First-principles data

According to PBE, the neutral S self-interstitial in orthorhombic MnSO4 (Cmcm) (relative to the pure elements, supercell of 36 atoms) has a formation energy of 3.1 eV.
According to PBE, a Zn substitutional on Al in tetragonal thallium aluminum fluoride (TlAlF4) (I4/mcm) (1-in-4 replacement) has a substitution energy of 7.1 eV.